Relaxed structures from a DFT study of the reaction SiH3CH3* → SiH2CH3* + H* on Si-terminated IrSi(011) (axes b < a < c) precovered with 5.1 F per nm²

They can include metastable forms and reference structures, such as a clean host or a free molecule. Learned potentials proposed many of the starting structures, and made any amorphous part.

A slab (F8Ir48Si48), relaxed in rev-vdW-DF2 with the first 48 atoms held:
104
Lattice="13.176 0 0 -5.5698 11.9409 0 0 0 25" pbc="T T F"
Si 6.923 2.416 6
Si -0.296 2.818 6
Si 2.237 5.401 6
Si 8.194 5.803 6
Si -2.449 8.386 6
Si 3.507 8.788 6
Si 6.04 11.371 6
Si -1.179 11.774 6
Ir 0.398 0.6 6.788
Ir 4.62 2.107 6.788
Ir 8.888 3.585 6.788
Ir -0.066 5.092 6.788
Ir 4.201 6.571 6.788
Ir 8.423 8.078 6.788
Ir -0.485 9.556 6.788
Ir 3.737 11.063 6.788
Ir 6.696 0.194 7.05
Ir 10.963 1.672 7.05
Ir 2.009 3.179 7.05
Ir 6.277 4.657 7.05
Ir -2.677 6.164 7.05
Ir 1.59 7.643 7.05
Ir 5.812 9.15 7.05
Ir -3.096 10.628 7.05
Si 2.703 0.961 7.837
Si 8.66 1.364 7.837
Si 11.193 3.947 7.837
Si 3.973 4.349 7.837
Si 6.506 6.932 7.837
Si -0.713 7.334 7.837
Si 1.82 9.917 7.837
Si 7.777 10.319 7.837
Si 12.434 0.724 8.916
Si 5.215 1.126 8.916
Si 7.747 3.709 8.916
Si 0.528 4.111 8.916
Si 3.061 6.694 8.916
Si 9.018 7.096 8.916
Si -1.625 9.68 8.916
Si 4.331 10.082 8.916
Ir 10.131 0.415 9.704
Ir 1.222 1.894 9.704
Ir 5.444 3.401 9.704
Ir 9.712 4.879 9.704
Ir 0.758 6.386 9.704
Ir 5.025 7.864 9.704
Ir -3.929 9.371 9.704
Ir 0.339 10.849 9.704
Ir 7.506 1.499 9.879
Ir -1.372 2.958 9.879
Ir 2.819 4.485 9.879
Ir 7.118 5.944 9.879
Ir -1.867 7.47 9.879
Ir 2.431 8.929 9.879
Ir 6.622 10.455 9.879
Ir -2.255 11.914 9.879
Si 3.505 2.266 10.701
Si 9.504 2.642 10.701
Si -1.182 5.252 10.701
Si 4.817 5.627 10.701
Si 7.308 8.237 10.701
Si 0.131 8.613 10.701
Si 2.622 11.222 10.701
Si -4.556 11.598 10.701
Si 0.126 2.087 11.93
Si 6.083 2.489 11.93
Si 8.616 5.072 11.931
Si 1.397 5.474 11.93
Si 3.93 8.057 11.93
Si -3.29 8.459 11.931
Si -0.757 11.043 11.93
Si 5.199 11.445 11.931
Ir 6.85 0.258 12.481
Ir 10.957 1.839 12.481
Ir 2.163 3.243 12.481
Ir 6.27 4.824 12.481
Ir -2.523 6.229 12.482
Ir 1.584 7.809 12.481
Ir 5.967 9.214 12.481
Ir -3.103 10.795 12.481
Ir 4.16 1.306 12.713
Ir 8.357 2.829 12.713
Ir -0.527 4.292 12.712
Ir 3.671 5.814 12.713
Ir 7.963 7.277 12.713
Ir -1.016 8.799 12.713
Ir 3.276 10.262 12.713
Ir 7.474 11.784 12.713
Si 9.05 0.613 13.586
Si 1.858 0.997 13.586
Si 4.363 3.598 13.586
Si 10.348 3.982 13.586
Si -0.322 6.583 13.586
Si 5.661 6.968 13.586
Si 8.167 9.569 13.586
Si 0.975 9.953 13.586
F 9.213 0.587 15.183
F 1.765 1.134 15.183
F 4.526 3.572 15.182
F 10.257 4.118 15.183
F -0.159 6.556 15.182
F 5.569 7.104 15.182
F 8.329 9.543 15.183
F 0.882 10.089 15.183
